Calculated properties

Sc at the Σ11 (332)[1-10] symmetric tilt grain boundary in bcc Mo, one solute atom per 0.93 nm²
functional: r2SCAN meta-GGA
remark: this method missed its lab check
segregation energy from a substitutional site in bulk Mo (negative if bound) (most stable site): -0.55 eV

Sb segregant at the Ti-terminated Mo(110)/TiN(111) coincidence interface, 0.98 nm² of interface per solute atom, surface cell ratio 14:13, relative rotation 0.8°, residual TiN strain 0.2% / -2.7%
functional: r2SCAN meta-GGA
remark: not checked against measurements; an idealized interface, with no sites tried inside the TiN
segregation energy from a substitutional site in bulk Mo (negative if bound) (most stable site): -0.95 eV

Ta at the coincidence interface of Mo(110) with Ti(0001), substituting on the most open Mo site, one solute atom per 1.05 nm², matched at 15:14 surface cells, rotated by 0.4°, Ti strained by 1.4% and -0.6%
functional: r2SCAN meta-GGA
remark: not checked against measurements; an idealized interface, with no sites tried inside the Ti; the partner has distorted
segregation energy from a substitutional site in bulk Mo (negative if bound): 0.26 eV

Co segregant at the N-terminated Mo(110)/WC-type TaN(0001) coincidence interface, most open Mo site, solute density 1/1.05 nm⁻², coincidence cell 15:14, twist 0.4°, ε(TaN) = 1.4%, -0.7%
functional: r2SCAN meta-GGA
remark: not checked against measurements; an idealized interface, with no sites tried inside the TaN
segregation energy from a substitutional site in bulk Mo (negative if bound): -0.08 eV

Zn at the coincidence interface of Mo(110) with Si-terminated 3C-SiC(111), substituting for Mo 3.1 Å from the interface plane, one solute atom per 0.84 nm², matched at 6:5 surface cells, rotated by 19.5°, SiC strained by 2.3% and 0.2%
functional: r2SCAN meta-GGA
remark: not checked against measurements; an idealized interface, with no sites tried inside the SiC
segregation energy from a substitutional site in bulk Mo (negative if bound): -0.03 eV

Mo(110)/BCC Ta(110) coincidence interface doped with Pt, solute replacing Mo at its most open site, area per solute 0.63 nm², 9:8 surface unit-cell matching, misorientation 19.5°, Ta ε = 1.1% / 1.1%
functional: r2SCAN meta-GGA
remark: not checked against measurements; an idealized interface, with no sites tried inside the Ta; an atom of the conductor has entered the other material
segregation energy from a substitutional site in bulk Mo (negative if bound): -1.46 eV

Ru segregated to the coincidence interface between Mo(110) and N-terminated wurtzite AlN(000-1), most open Mo site, solute density 1/0.84 nm⁻², coincidence cell 6:5, twist 19.5°, ε(AlN) = 1.4%, -0.6%
functional: r2SCAN meta-GGA
remark: not checked against measurements; an idealized interface, with no sites tried inside the AlN
segregation energy from a substitutional site in bulk Mo (negative if bound): -0.12 eV